Computed values

hydrogen-terminated germanium (110) with one Ge-H bond per top-layer atom, etch step (*Ge)(*GeH)2GeH + HBr(g) → (*GeH)2GeHBr + *GeH (HBr breaking the Ge-Ge back bond), 1.36 nm² surface cell / r2SCAN+rVV10 / equilibrium length of the product's new Ge-Br bond: 2.35 Å / equilibrium length of the product's new Ge-H bond: 1.54 Å